Computed values

HSE06 hybrid DFT predicts that a chlorine substitutional on oxygen in baddeleyite (zirconium oxide) (charge +2, spin 1/2, on the O site with 3 Zr at a mean 2.09 Å, about C1 symmetry, nucleus: Zr with 6 O at 2.02 to 2.33 Å and 1 Cl at 2.45 Å, 2.33 Å from the atom with the most spin) (remark: this charge is never the stable one; the isotropic part is numerically unsure by about 3 MHz; the isotropic part lacks core polarization) has an isotropic ⁹¹Zr hyperfine coupling a of 6.59 MHz.
harmonic transition-state theory on rev-vdW-DF2 predicts that F atom transfer from adsorbed Al(C₂H₅)F₂ to the Al-terminated Al₃Ti(110) surface, leaving Al(C₂H₅)F* (remark: this method missed its lab check on barriers) has a log10 of the forward rate constant in s⁻¹ (200 °C) of 7.0, a log10 of the forward rate constant in s⁻¹ (300 °C) of 8.1, a log10 of the forward rate constant in s⁻¹ (400 °C) of 8.9, a log10 of the backward rate constant in s⁻¹ (300 °C, per site at unit coverages) of 11.7 and a log10 of the reaction probability per collision from the gas (300 °C) of 0.0.
HSE06-D3(BJ)//r2SCAN+rVV10 gives RuO4 adsorbed on a full inhibitor layer of butanoic acid (bound by nPrCOOH + NH2* → C4H7O2* + NH3; 4.3 per nm²), less one molecule per cell, on amorphous Si₃N₄ surface with 4.3 NH₂ nm⁻² and 4.3 NH nm⁻² (supercell area of 1.16 nm²) (remark: not checked against measurements; its electronic state is in doubt; one patch of a glass that a learned potential made; the slab has a lower form) a molecular adsorption energy (negative if bound) of -0.38 eV.
r2SCAN+rVV10 predicts that Mo_2 supported on non-terminated Si(100) with a p(2×2) buckled-dimer structure (no reaction with the surface) (remark: this method missed its lab check; may include a change of the surface itself; an atom lies within the surface; rests on an intact structure that is metastable against reacting with the surface) has an energy of the heaped or upright form less the flat-lying form of 1.30 eV.
optB88-vdW//rev-vdW-DF2 gives the reaction BH2OC(CH3)(CHC(CH3)(O))* → acac* + BH2* on Ni(111) (acac: acetylacetonate) (remark: the same calculation in rev-vdW-DF2 missed its lab check) an activation barrier from the adsorbed reactant of 0.78 eV and an energy of the transition state relative to the gas-phase reactant of -0.53 eV.
r2SCAN+rVV10 gives wz-GaN:Be,Ti with 16.7% Be and 16.7% Ti as percentages of all cation sites (zero stress, one Ga₃₂Be₈Ti₈N₄₈ special quasirandom structure (SQS), single-domain) (remark: not checked against measurements) a piezoelectric constant e33 of 1.21 C/m², a piezoelectric constant e31 of -0.31 C/m², a piezoelectric constant e15 of -0.14 C/m² and a piezoelectric constant e31,f of a clamped film of -0.74 C/m².
r2SCAN+rVV10//rev-vdW-DF2 gives the reaction N2O* → NO* + N* on Ru(0001) precovered with 1.9 (EtCp) per nm² (1.59 nm² cell) (remark: the same calculation in rev-vdW-DF2 missed its lab check on clean surfaces' barriers; the clean surface's value is doubtful; the clean surface's cell may differ in width) an energy of the transition state less that on the clean surface, both relative to the gas of -0.30 eV.
rev-vdW-DF2 gives *HCN → *CN + *H over W(110) (remark: this method missed its lab check) an activation barrier from the adsorbed reactant of 1.19 eV and an energy of the transition state relative to the gas-phase reactant of -2.43 eV.
r2SCAN ΔSCF predicts that a sulfur divacancy in 2H-molybdenum(IV) sulfide (2H polytype, at the measured lattice, charge 0, atom: Mo with 4 S at 2.39 Å and 2 Mo at 2.85 Å, 2.3 Å from the defect) (remark: such values missed their lab check, which had only other elements) has a core-level Mo 3d binding-energy shift (relative to the perfect crystal) of -0.15 eV, an initial-state part of the Mo 3d shift (relative to the perfect crystal) of -0.03 eV and a final-state (screening) part of the Mo 3d shift (relative to the perfect crystal) of -0.12 eV.
PBEsol ΔSCF on r2SCAN+rVV10 geometries predicts that an N atom (in C2H6N; bonded to 2 C, and to 2 Zn of the surface) of the adsorbed product of the step SiMe3(NMe2) → SiMe3* + NMe2* on bare wurtzite ZnO(10-10) (coverage 0.75 per nm²) (remark: not checked against measurements; the product may have lower forms) has a core-level N 1s binding-energy shift (relative to N bonded to 2 C and Si in gaseous SiMe3(NMe2)) of -0.59 eV.
transition-state theory on r2SCAN+rVV10 gives the reaction Si-O + NH3 → Si-NH2 + H-O of one molecule with one Si-O bond in non-crystalline Al₂SiO₅ (at a representative 1.61 Å Si–O bond, attacked Si coordinated by 4 O, leaving O by 1 Si and 1 Al, Si–O–Al angle 150°) (remark: not checked against measurements; a learned potential made the glass; other bonds change too; may be several orders of magnitude too high; the search is unsure in glasses with a metal; the highest of 2 saddles; includes the molecule's move from another atom, where it may react more easily; the attacked bond doesn't fully break; a higher saddle may lie on the way; no tunnelling or back reaction) a log10 of the rate constant in s⁻¹ (once the molecule is beside the bond, 25 °C) of -3.7.
PBEsol on HSE06 geometries gives Cu on Si's site in 4H-SiC (P63mc) (4H polytype, charge -2, spin 1/2, on the hexagonal site of Si, about Cs symmetry, nucleus: Cu with 4 C at 2.01 to 2.05 Å, part of the defect and with the most spin) (remark: transition-metal guests' couplings missed their lab check; the orbital term is left out, and may be large) an axial ⁶³Cu hyperfine coupling b (A∥ = a + 2b) of -111 MHz.